DFT results

RPBE run on a single Cu adatom on Fe(100) finished: distance to the nearest Fe atom (at its lowest site) = 2.53 Å, height above the clean surface's outermost atom (at its lowest site) = 1.63 Å, Bader charge (at its lowest site) = -0.27 e, magnitude of its Hirshfeld spin moment (at its lowest site) = 0.20 μB